Computed values

We ran PET-MAD-S 1.6+D3(BJ) (machine-learned potential) on Rb4 S1 Se1 (space group P4/mmm) and found that its excess enthalpy over a mechanical mixture of Fm-3m Rb2Se and Fm-3m Rb2S is 2.895 meV atom⁻¹.